{"compound": "TaMoC2", "space_group": "P-6m2", "method": "AM05", "N(E) within ~0.2 eV of EF [states/eV per atom]": 0.513, "Fermi velocity averaged over the Fermi surface [10⁵ m/s]": 3.729}
{"compound": "iron diboride (FeB2)", "space_group": "P6/mmm", "system": "lattice parameters set to TaB2 values", "method": "BLYP", "N(E) within ~0.2 eV of EF [states/eV per atom]": 0.617, "Fermi velocity averaged over the Fermi surface [10⁵ m/s]": 3.101, "spin polarization near the Fermi level [%]": -27.22, "largest local magnetic moment (spin contribution) [μB]": 2.893}
{"compound": "TaNbVN3", "space_group": "P3m1", "system": "ε_biax = +1.5% in the (0001) plane", "method": "HSE06", "N(E) within ~0.2 eV of EF [states/eV per atom]": 0.031}
{"compound": "InGa2BSb4", "space_group": "R3m", "system": "under 4 GPa", "method": "HSE06", "N(E) within ~0.2 eV of EF [states/eV per atom]": 0.033}